Formula & Space group & System & Method & Remark & Result \\
\hline
corundum-type Mg4Ta2O9 & - & vacancy on the O sublattice (V_O), Wyckoff position 6f (0.29, 0, 0.25) & DD-RSH-CAM & further charges may be stable & no-phonon line energy for hole trapping by the defect in charge state +1 4.61 eV; reorganization energy for hole capture by the q = +1 defect 1.54 eV; mean phonon energy E_ph for capture of a hole by the +1 charge state 61 meV; lower-bound estimate of the Huang–Rhys parameter S for hole trapping in charge state +1 25.4; classical hole capture barrier from the configuration coordinate diagram (initial charge +1) 1.54 eV; emission peak energy for radiative hole capture in charge state +1 3.08 eV \\
Sr3Ga3SbSi2O14 & P321 & neutral Si vacancy, Si-rich & r²SCAN & - & E_form 12.9 eV \\
monoclinic strontium monoaluminate & P21 & interstitial Sr (Sr_i) diffusion, ion charge: 2, path: the easiest & HSE06 on a learned potential's paths & - & migration energy ΔE_m 1.22 eV \\
triclinic SrWON2 & P1 & Li-for-Sr substitution (Li_Sr), 1a site at x = 0.74, y = 0.77, z = 0.75, in equilibrium with the competing phases the host would decompose into & r2SCAN with HSE06 band edges & - & formation energy for E_F in the middle of the band gap 2.90 eV \\